O-vacancy–2H complex near the interface of a HfO$_{2}$ overlayer on GaN(0001), 0.8 Å into the amorphous HfO2 from interface 1, the Ga face, (0001), of GaN against HfO2 | HISS (remark: one site in one model; includes a wider rearrangement of the stack; a lower structure may be missing; not checked against measurements) | final-minus-initial energy of the passivation reaction, exchanging atoms with molecular H$_{2}$, at E$_{F}$ = E$_{v}$ + E$_{g}$/2 of GaN: -1.49 eV
Ta(NtBu)(NEt2)3 adsorbed on hydroxylated β-Ga2O3(010), with 5.8 terminal OH and 5.8 bridging OH per nm², coverage 0.49 per nm², intact | ωB97M-V//r2SCAN+rVV10 (remark: not checked against measurements; at best metastable, as a reacted form is lower in r2SCAN+rVV10) | adsorption energy (negative if bound): -1.47 eV